DFT results

When the reaction Ni(tmeda)Cl2* → Ni(CH3N(CH2)CH2CH2N(CH3)CH3)Cl2* + H* on Ni/Si-terminated NiSi(111) precovered with 2.6 Si per nm² (1.54 nm² cell, tmeda: tetramethylethylenediamine) is calculated with rev-vdW-DF2, the carbon-hydrogen distance in the activated complex (bond being broken) is 2.07 Å, the imaginary frequency of the transition state (magnitude, rigid slab) is 514 cm-1, the q_ads(TS), net Bader charge is -0.52 e and the ZPE correction to the forward barrier is -0.20 eV. When the dissociation of adsorbed CH3C(CH2)NC(CH3)NC(CH2)CH2 into adsorbed CH3C(CH)NC(CH3)NC(CH2)CH2 and H on Cu(111) is calculated with harmonic transition-state theory on rev-vdW-DF2 (remark: this method missed its lab check on barriers), the decadic logarithm of the forward rate coefficient in s⁻¹ at 200 °C is 2.1, the decadic logarithm of the forward rate coefficient in s⁻¹ at 300 °C is 4.0, the decadic logarithm of the forward rate coefficient in s⁻¹ at 400 °C is 5.3 and the log10 kb (s⁻¹ per site, unit coverages) at 300 °C is 7.1. We ran DFT (r2SCAN) on Lu-substituted polar orthorhombic Hf0.5Zr0.5O2 with Lu on 6.25% of cation sites and 1.56% of the O sites vacant to compensate it ((111) film, -2% biaxial strain, Hf15Zr15Lu2O63 SQS cell, single domain, axis 1 = long axis, axis 3 ∥ P (fluorite reference)) (remark: not checked against measurements) and found that its piezoelectric stress coefficient e33 is -1.46 C/m², its piezoelectric stress coefficient e31 is -0.97 C/m², its piezoelectric stress coefficient e32 is -1.55 C/m², its piezoelectric stress coefficient e15 is -0.11 C/m² and its piezoelectric stress coefficient e24 is 0.73 C/m². When an O atom (bonded to 1 In, 1 Ga and 1 Zn; 3.96 Å from the defect) at an O vacancy holding one H (charge -1; as H on metal; the missing O was bonded to 1 In and 2 Ga; nearest metals Ga at 1.6 Å, In at 2.1 Å, Ga at 2.5 Å, Zn at 3.4 Å and In at 3.5 Å) in amorphous InGaZnO4 of low density (5.53 g/cm³) is calculated with DFT (r2SCAN) (remark: such values missed their lab check; a learned potential made the glass; metals trap two of the electrons, and in HSE06 such forms are almost never as stable as charge +1; includes a lasting rearrangement of the glass), the electric quadrupole coupling constant C_Q of the O-17 nucleus is 4.94 MHz and the EFG asymmetry parameter η is 0.56. When a Ga atom (bonded to 4 O at 1.83 to 1.89 Å) in a-InGaZnO (In:Ga:Zn = 4:2:3) (non-defective cell, melt-quench realization 5) is calculated with LAK on r2SCAN geometries (remark: such values missed their lab check; a learned potential made the glass), the ⁷¹Ga quadrupolar coupling constant C_Q is -13.7 MHz. When a Ga atom (with a share of the trapped electrons; neighbours O at 1.81, 1.91 and 1.96 Å; nearest metal Ga at 2.48 Å; 1.55 Å from the defect) at an O vacancy (charge 0; the missing O was bonded to 4 Ga; nearest metals Ga at 1.5 Å, Ga at 1.8 Å, Ga at 2.3 Å, Ga at 2.3 Å and Ga at 3.4 Å) in glassy Ga2O3 is calculated with LAK ΔSCF on r2SCAN geometries (remark: not checked against measurements; a learned potential made the glass), the ΔBE(Ga 2p) relative to the Ga mean in the defect-free film is -0.90 eV. We ran ωB97X-D3(BJ) on gaseous LiMe (name: methyllithium) and found that its energy of zero-point vibrations is 0.911 eV, its lowest vibrational frequency in the harmonic approximation is 444 cm-1 and its max. harmonic vib. freq. is 3059 cm-1. When the beryllium–rubidium neutral-atom pair in isolation (different orbitals for different spins, lowest state found) is calculated with scalar-relativistic r2SCAN, the twice the total spin projection (2S_z) at 0.35 Å is 3, the twice the total spin projection (2S_z) at 0.4 Å is 3, the twice the total spin projection (2S_z) at 0.45 Å is 3, the twice the total spin projection (2S_z) at 0.5 Å is 3, the twice the total spin projection (2S_z) at 0.6 Å is 3 and the twice the total spin projection (2S_z) at 0.7 Å is 3. When the 8-formula-unit anatase TiO2 cell containing 1 In_Ti and 1 Cl_O (lowest-energy configuration in the search, zero-stress geometry, symmetry P1, a ≤ b along the parent anatase axes, single-domain crystal at constant strain, 0 K) is calculated with r2SCAN+rVV10 with PBEsol's Born charges and ε∞ (remark: this method missed its lab check; functionals give different forms of the anatase cell; functionals disagree on how polar it is), the lowest principal static dielectric constant is 17.0, the middle eigenvalue of the static dielectric tensor is 19.6 and the static dielectric constant εs (largest principal component) is 31.8. When an O atom (bonded to 1 Ga and 3 Zn at 1.90 to 2.02 Å) in amorphous ternary oxide containing gallium and zinc in a mole ratio of 1 to 5 (non-defective cell, melt-quench realization 2) is calculated with r2SCAN with semicore states (remark: such values missed their lab check; a learned potential made the glass), the electric quadrupole coupling constant C_Q of the O-17 nucleus is 1.38 MHz. When the Ta interstitial (Ta_i) in tetragonal GeSi3 [P-4m2, tetragonal] (alloy with ordered site occupancies) is calculated with hybrid DFT (HSE06) (remark: a lower state may be missing; a charge may not be stable; this method missed its lab check), the max. stable charge state q is 2 e. When the As interstitial (As_i) in monoclinic B4C [Cm, monoclinic] is calculated with r2SCAN with HSE06 band edges (remark: a lower state may be missing; the host's gap may be too narrow), the ε(-/3-) − Ev is 3.49 eV and the Ec − ε(-/3-) is 0.31 eV.